Calculated properties

At the HSE06 level, Ti6CuTe2 (space group No. 189) shows a volume of 17 Å³ per atom.
According to TASK, HfPtS4 (space group No. 1) (at a pressure of 6 GPa) (remark: doubtful) has a mean electron effective mass of 0.63 electron masses.
According to HSE06, Y3AsOS2 (space group No. 12) has a calculated band gap of 0.3 eV.
According to PBEsol, CsKAu2Cl8 (space group No. 5) ([010], [001] shear strain component = +4.5%) (remark: doubtful) has a mean electron effective mass of 4.70 electron masses.